Simulation summary

Within r²SCAN+rVV10, an unsupported (101) slab of rutile SnO2 (space group P42/mnm) containing 3 cation layers (bare) (remark: this method missed its lab check) is found to have a cation layer 1–2 spacing change vs. bulk (layer 1 at surface, avg. of both sides) of -1.3 %. a free-standing (011) film of 3 cation layers cut from antipolar orthorhombic (Pbca) Hf0.5Zr0.5O2 (indexed on a 10.0 × 5.2 × 5.1 Å cell, Hf and Zr in alternate planes, bare) was studied in r²SCAN+rVV10 (remark: this method missed its lab check; the film left that phase as it relaxed, and what it became depends on the search), where its cation layer 1–2 spacing change vs. bulk (layer 1 at surface, avg. of both sides) equals -13.6 %. Within r²SCAN+rVV10, an unsupported w-ZnO(0001) film (P6_3mc, 6 cation layers) (2×2 cell, with 1 × (NH2⁻ added on the positive face and H⁺ added on the negative face) per 36 Å² cell) (remark: not checked against measurements) is found to have a relaxation of the metal-layer spacing d_1,2 compared with the bulk crystal (first layer on the positive side of the polarization) of -4.2 %, a relaxation of the metal-layer spacing d_2,3 compared with the bulk crystal (first layer on the positive side of the polarization) of -2.0 %, a relaxation of the metal-layer spacing d_3,4 compared with the bulk crystal (first layer on the positive side of the polarization) of -2.2 %, a relaxation of the metal-layer spacing d_4,5 compared with the bulk crystal (first layer on the positive side of the polarization) of -2.1 % and a relaxation of the metal-layer spacing d_5,6 compared with the bulk crystal (first layer on the positive side of the polarization) of -1.8 %. Within r²SCAN+rVV10, a freestanding Al2O3 thin film with (001) surfaces and 6 cation layers derived from the bulk θ structure (C2/m) (indexed on a 11.8 × 2.9 × 5.6 Å cell, bare) (remark: this method missed its lab check) is found to have a cation layer 1–2 spacing change vs. bulk (layer 1 at surface, avg. of both sides) of 1.0 %, a cation layer 2–3 spacing change vs. bulk (layer 1 at surface, avg. of both sides) of 1.9 % and a cation layer 3–4 spacing change vs. bulk (layer 1 at surface, avg. of both sides) of -0.3 %.